polar orthorhombic (Pca21) HfO2 with Lu on 12.5% of the cation sites and compensating vacancies on 3.12% of the O sites, fully relaxed, one Hf28Lu4O62 special quasirandom structure (SQS), single-domain, x_1 along the long axis and x_3 along P, with P referenced to fluorite | r2SCAN+rVV10 (remark: not checked against measurements) | piezoelectric coefficient e33: -0.64 C m⁻² | piezoelectric coefficient e31: -0.01 C m⁻² | piezoelectric coefficient e32: -1.04 C m⁻² | piezoelectric coefficient e15: 0.24 C m⁻² | piezoelectric coefficient e24: 0.67 C m⁻²
gas-phase dissociation GaF3(CO)⁻ → GaF2(CO)⁻ (as loosely held pieces) + F | ωB97M-V//ωB97X-D3(BJ) (remark: not checked against measurements) | dissociation energy at 0 K: 4.17 eV
Ru5Si3 (ruthenium silicide) in Pbam, #55 | r2SCAN+rVV10//rev-vdW-DF2 (remark: not checked against measurements) | ΔG_f(200 °C), harmonic approximation: -0.477 eV/atom | ΔG_f(300 °C), harmonic approximation: -0.480 eV/atom | ΔG_f(400 °C), harmonic approximation: -0.482 eV/atom
regular aluminum-oxygen bond near the interface of amorphous Al2O3 on amorphous InGaZn4O7, 0.9 Å into the amorphous Al2O3 from interface 1, total charge 0, reaction: Al-O + H2 → Al-H + H-O | DFT-HSE06 (remark: one path at one site in one model; not checked against measurements) | activation energy for the reverse reaction, E_a,r: 0.45 eV
amorphous In-Ga-Zn oxide (In:Ga:Zn = 1:1:2), Zn atom (neighbours O at 1.90, 2.03 and 2.03 Å; H at 1.68 Å; nearest metal In at 2.84 Å; 1.68 Å from the defect) at interstitial H (charge -1; as H on metal; nearest metals Zn at 1.7 Å, In at 2.0 Å, Zn at 2.5 Å, Ga at 3.1 Å and Zn at 3.1 Å) | LAK ΔSCF on r2SCAN geometries (remark: not checked against measurements; a learned potential made the glass; usually not the lowest form at this charge; without the cell's charged background, about 0.2 eV higher per unit of positive charge) | Zn 2p BE shift vs. mean Zn BE of the defect-free film: -0.17 eV
Ge-H bond scission by NH3 in GeH(GeH3)2-H (a Ge model cluster) in water, explicit solvation by 3 further H2O, 1 mol dm⁻³ etchant, direct mechanism involving no adduct, as an alternative to the lowest route found | ωB97M-V/C-PCM//B3LYP-D4 (remark: this method missed its lab check; ωB97M-V's barriers for Ge and SiGe are far above those from measured etch rates) | ΔG‡ at 25 °C (maximum rise in G from the reactants or any prior minimum): 195.5 kJ/mol
clean (2×4)-reconstructed (001) surface of InP with mixed dimers, reaction H2O(g) → OH* + H* (dissociative adsorption; OH goes to the In atom and H to the P atom) at the two atoms of one dimer (bare In and bare P), 2.77 nm² supercell | rev-vdW-DF2//r2SCAN+rVV10 (remark: r2SCAN+rVV10 missed its lab check on barriers) | activation energy from the adsorbed state: 0.88 eV | energy of the transition state above the separated reactants: 0.38 eV | backward reaction barrier: 0.72 eV
entrance-channel complex of the protolysis NbCl5(g) + (CH3)2NNH2(g) → Nb(CH3N(CH3)NH)Cl4(g) + HCl(g), spin multiplicity 1 | PW6B95-D3(BJ)//ωB97X-D3(BJ) (remark: not checked against measurements) | relative enthalpy at 298 K (vs. separated reactants): -103.3 kJ/mol
polar orthorhombic (Pca21) Hf0.5Zr0.5O2 with La on 3.12% of the cation sites and Ta on 3.12% of the cation sites, stress-free, one quasi-random Hf15Zr15LaTaO64 cell, lowest unconstrained path found for polarization reversal in 32 formula units | r2SCAN+rVV10 (remark: not checked against measurements) | activation barrier for ferroelectric switching: 50.1 meV per formula unit
freestanding (100)-oriented monoclinic ZrO2 (P21/c) thin film with a thickness of 6 cation layers, per face and per 28 Å² cell: 1 O exchanged, each for 2 Cl | one-shot HSE06 on r2SCAN+rVV10 orbitals and geometries (remark: not checked against measurements) | surface energy σ (mean of both faces, relative to the crystal and free HCl and H2O at 0 K): 0.9 J m-2 | energy with respect to the bulk monoclinic (P21/c) phase and isolated HCl and H2O molecules at 0 K: 258.4 meV per cation | reaction energy relative to the bare film per O replaced by 2 Cl, consuming HCl and releasing H2O (negative if favorable): -1.261 eV | ΔIP vs. bare film (bulk VBM reference, mean of both surfaces): 1.13 eV
reaction SiHOC(CH3)(CHC(CH3)(O))* → SiOC(CH3)(CHC(CH3)(O))* + H* on Ni/Si-terminated NiSi(010) (axes b < a < c) | rev-vdW-DF2 | Si-H separation at the saddle point for the dissociating bond: 2.48 angstrom | ν_imag of the transition state (magnitude, slab frozen): 380 cm-1 | total net Bader charge of the adsorbed species in the TS geometry: -1.19 e | ZPE correction to the forward barrier: -0.06 eV
Al(NMe2)3 adsorbed on α-cristobalite SiO2(101) with 2.4 OSiMe3 and 2.4 OH per nm², not dissociated, surface concentration 0.61E14 cm-2 | r2SCAN+rVV10 (remark: distant slab atoms move, so it may depend on the cell's size; one of several forms of this termination) | closest H···N hydrogen-bonding contact, surface O-H as donor: 1.74 angstrom | largest Δd(Al-N) on adsorption: 0.034 angstrom | largest Δd(C-N) on adsorption: 0.015 angstrom | largest Δd(C-H) on adsorption: -0.010 angstrom
single iridium adatom on two pseudomorphic layers of Rh on Ir(111) | DFT-PBEsol (remark: the same calculation in r2SCAN+rVV10 missed its lab check on metal adatoms; functionals disagree on its spin; the added element's arrangement is assumed) | energy change on adsorbing an isolated atom on the surface (negative if bound): -6.162 eV
gaseous WF(NH2), name: amidofluorotungsten | CCSD(T)//ωB97X-D3(BJ) (remark: not checked against measurements) | VDE (anion): 1.24 eV
pristine W(110), one impact of a neutral 25 eV H atom, normal incidence, aimed 0.1 Å from the topmost W atom, impact parameters 0.10 Å to top-layer W and 1.48 Å to W lying 2.1 Å below the top, slab temperature 0 K, depth measured from the topmost host atom (negative above it) | r2SCAN molecular dynamics (remark: one trajectory, not a mean; leaves out the loss to the electrons, which may be larger) | kinetic energy (KE) of the substrate atoms at a simulation time of 0.1 fs: 0.00 eV | kinetic energy (KE) of the substrate atoms at a simulation time of 1 fs: 0.00 eV | kinetic energy (KE) of the substrate atoms at a simulation time of 1.9 fs: 0.00 eV | kinetic energy (KE) of the substrate atoms at a simulation time of 2.8 fs: 0.01 eV | kinetic energy (KE) of the substrate atoms at a simulation time of 3.4 fs: 0.11 eV | kinetic energy (KE) of the substrate atoms at a simulation time of 4.4 fs: 0.49 eV
tetragonal polymorph of Hf0.5Zr0.5O2 (P42/nmc), epitaxially strained to the (011) plane of the polar phase at 0% biaxial strain, in its own lowest-energy orientation, single Hf16Zr16O64 SQS | r2SCAN+rVV10 | mean Bader net atomic charge on hafnium: 2.74 e | mean Bader net atomic charge on zirconium: 2.70 e | mean Bader net atomic charge on oxygen: -1.36 e